Calculations on Co4 Fe1 Pb1 Y12 (space group Immm, no. 71) (double counting: fixed, bands: r2scan, kelvin: 600) with r2SCAN+DMFT at 600 K with a fixed double counting, paramagnetic yield a paramagnet's gap by DMFT of 0.0 eV, a mass enhancement by DMFT of 1.13, an electronic heat capacity coefficient γ by DMFT, per formula unit of 16.2 mJ/(mol K²), a paramagnet's largest lasting local moment along one axis by DMFT of 0.51 μB and a largest instantaneous local moment along one axis by DMFT of 1.83 μB. Calculations on tricobalt tetraselenide (space group P-31m, no. 162) (double counting: fixed, bands: r2scan, kelvin: 600) with r2SCAN+DMFT at 600 K with a fixed double counting, paramagnetic yield a paramagnet's gap by DMFT of 0.0 eV. Calculations on NaV6O15 (space group Cm) (double counting: following, bands: pbesol, kelvin: 600) with PBEsol+DMFT at 600 K, paramagnetic yield a paramagnet's gap by DMFT of 0.0 eV, a mass enhancement by DMFT of 1.39, an electronic heat capacity coefficient γ by DMFT, per formula unit of 15.6 mJ/(mol K²), a paramagnet's largest lasting local moment along one axis by DMFT of 0.37 μB and a largest instantaneous local moment along one axis by DMFT of 1.56 μB. With r2SCAN+DMFT at 600 K with a fixed double counting, paramagnetic, we obtain for L21 Mn2TiAl (double counting: fixed, bands: r2scan, kelvin: 600) a paramagnet's gap by DMFT of 0.0 eV and a largest instantaneous local moment along one axis by DMFT of 2.43 μB.